According to r2SCAN+rVV10, Sr5Bi3O [I4/mcm] has a density of 6.03 g/cm³, an energy relative to the most stable decomposition products of 16 meV per atom and a cohesive energy (E_coh) of 3.81 eV atom⁻¹.
According to r2SCAN, Sn3SiO5 [Cc] has a density of 5.06 g/cm³, an energy relative to the most stable decomposition products of 108 meV per atom and a cohesive energy (E_coh) of 5.02 eV atom⁻¹.
At the r2SCAN+rVV10 level, Ge3As2Te6 [R-3m] shows a density of 6.32 g/cm³, an energy relative to the most stable decomposition products of 34 meV per atom and a cohesive energy (E_coh) of 3.04 eV atom⁻¹. Experiment gives it a density of 6.29 g/cm³ (trigonal, X-ray density).
At the r2SCAN level, CdZn3O4 [P6_3mc] shows a density of 6.02 g/cm³, an energy relative to the most stable decomposition products of 31 meV per atom and a cohesive energy (E_coh) of 3.59 eV atom⁻¹.
At the r2SCAN level, HgCdOSe [Pca2_1] shows a density of 7.89 g/cm³, an energy relative to the most stable decomposition products of 127 meV per atom and a cohesive energy (E_coh) of 2.36 eV atom⁻¹.
According to r2SCAN+rVV10, La5Ni2Ga2Si4ClF [R3m] has a density of 5.69 g/cm³, an energy relative to the most stable decomposition products of 92 meV per atom, a cohesive energy (E_coh) of 5.16 eV atom⁻¹ and an electronic DOS g(E_F) of 0.52 per eV per atom.
At the r2SCAN level, Sc2NiAs [Pmc21] shows a density of 5.26 g/cm³, an energy relative to the most stable decomposition products of 41 meV per atom, a cohesive energy (E_coh) of 4.88 eV atom⁻¹ and an electronic DOS g(E_F) of 0.48 per eV per atom.
According to r2SCAN, BaLa2Sb2 [P4/mbm] has a density of 6.16 g/cm³, an energy relative to the most stable decomposition products of 115 meV per atom, a cohesive energy (E_coh) of 4.17 eV atom⁻¹ and an electronic DOS g(E_F) of 0.77 per eV per atom.